We ran r2SCAN+rVV10 on orthorhombic TbNpPo4 (Imm2) and found that its net magnetisation without the 4f contribution is 3.67 μB per formula unit, its μ₀M (excl. 4f moments) is 0.21 T and its percentage spin polarisation at E_F without 4f moments is 36. When tetragonal Ba2SmCu3O6 (P4/mmm) is calculated with r2SCAN+U, the net magnetisation without the 4f contribution is 0.00 μB per formula unit.